Calculated properties

compound & symmetry & method & result \\
\hline
orthorhombic Al$_{2}$Ca$_{3}$P$_{4}$ & Pnnm & r2SCAN+SOC & magnitude of the valence-band spin splitting 0.00 meV; valence-band spin-splitting constant 0.00 eV Å; SOC-induced conduction-band spin splitting 0.00 meV; conduction-band spin-splitting constant α 0.00 eV Å \\
monoclinic AsBi$_{3}$Sr$_{6}$ & P2$_{1}$/c & r2SCAN+SOC & magnitude of the valence-band spin splitting 0.00 meV; valence-band spin-splitting constant 0.00 eV Å; SOC-induced conduction-band spin splitting 0.00 meV; conduction-band spin-splitting constant α 0.00 eV Å \\
Rb7Au3O2 & I4/mmm & r²SCAN & energy separation between the two highest valence bands 0.00 eV \\
trigonal BiInMnO$_{6}$ & P$\bar{3}$1c & r2SCAN+U & energy above hull (E$_{hull}$) 58 meV per atom; density 7.38 g/cm^3; SOC-corrected formation energy -1.459 eV atom⁻¹ \\
cubic At$_{6}$Cs$_{2}$GdK & Fm$\bar{3}$m & r2SCAN+rVV10 & ⟨q$_{Bader}$⟩(Cs) 0.87 e; ⟨q$_{Bader}$⟩(K) 0.78 e; ⟨q$_{Bader}$⟩(Gd) 1.80 e; ⟨q$_{Bader}$⟩(At) -0.72 e \\
hexagonal Au$_{3}$LaNi$_{2}$ & P6/mmm & r²SCAN & product of resistivity and electron mean free path along the least favourable axis 26.9 ×10⁻¹⁶ Ω m² \\
monoclinic tin(II) hydroxide chloride & C2/m & r2SCAN+rVV10 shifted to the HSE06 gap & refractive index extrapolated to infinite wavelength 2.13; electronic dielectric constant 4.53; index of refraction at 589 nm 2.23; zero-frequency electronic birefringence Δn(0) 0.252; Δn(589 nm) 0.317; Abbe value 15 \\
tetragonal AcNPRu & P4/nmm & r²SCAN & visible light transmission (VLT) through a 10 nm film 52 %; hyperbolic spectral bandwidth Δ(ħω) 0.07 eV; absorptive part ε$_{2}$ of the interband dielectric function averaged from 800 to 2500 nm 1.8 \\
orthorhombic IrLa$_{4}$Rh$_{2}$ & Fdd2 & r²SCAN & per-atom electron population of the occupied La(5d) states 2.0; occupied La 5d band centre relative to E$_{F}$ -2.26 eV; per-atom electron population of the occupied La(4f) states 0.2; occupied La 4f band centre relative to E$_{F}$ -2.25 eV; per-atom electron population of the occupied Rh(4d) states 8.4; occupied Rh 4d band centre relative to E$_{F}$ -2.55 eV \\
tetragonal Au$_{4}$Sr & I4/mmm & r²SCAN & electric field gradient V$_{zz}$ at Sr -5.86 ×10²¹ V/m²; Sr-site field-gradient asymmetry parameter 0.00; magnitude of C$_{Q}$(Sr) 43.2 MHz; highest nuclear quadrupole resonance frequency of strontium 7.20 MHz \\
ScRu2Ga & Fm-3m & r²SCAN & N(E$_{F}$) 1.13 per eV per atom \\
orthorhombic Ba$_{2}$NpRbS$_{5}$ & Immm & r2SCAN+rVV10 & magnitude of C$_{Q}$(Ba) 38.8 MHz; highest nuclear quadrupole resonance frequency of barium 19.6 MHz \\